HSE run on substitutional Al on the W site next to S vacancy in freestanding 2H-WS2 monolayer (remark: such values missed their lab check) finished: trap level E_t − E_v (0/+1) = 0.16 eV, trap depth E_c − E_t (0/+1) = 2.20 eV, (+1/0) charge transition level relative to the vacuum level = -5.95 eV, trap level E_t − E_v (-1/0) = 1.18 eV, trap depth E_c − E_t (-1/0) = 1.18 eV, (0/-1) charge transition level relative to the vacuum level = -4.93 eV
HSE run on alpha-aluminum(III) oxide, vanadium substituting for Al, charge 0, spin 1, about C3 symmetry, nucleus: Al with 6 O at 1.85 to 1.97 Å, 3.52 Å from the atom with the most spin, mean of 6 alike (remark: the isotropic part lacks core polarization) finished: smallest-magnitude principal value of the ²⁷Al hyperfine tensor = 2.45 MHz, intermediate-magnitude principal component of A(²⁷Al) = 2.49 MHz, principal ²⁷Al hyperfine coupling of largest magnitude = 4.29 MHz
r²SCAN run on ruthenium monosilicide in Pm-3m, Sb_i migration finished: Sb magnetic moment in the lowest-energy configuration = 0 μ_B, relaxation volume Ω_rel of the lowest-energy state = 34.2 Å³, d_min(Sb-Ru) in the lowest-energy configuration = 2.62 Å, d_min(Sb-Si) in the lowest-energy configuration = 2.79 Å
LAK on r2SCAN geometries run on amorphous In-Ga-Zn oxide (In:Ga:Zn = 1:2:1), O atom (bonded to 1 In and 2 Ga; 3.14 Å from the defect) at interstitial H (charge +1; as a hydroxyl; nearest metals Ga at 2.4 Å, Zn at 2.6 Å, Ga at 2.7 Å, Ga at 3.3 Å and In at 3.4 Å) (remark: such values missed their lab check; a learned potential made the glass; the sign means little, as η is near 1) finished: electric quadrupole coupling constant C_Q of the O-17 nucleus = -3.49 MHz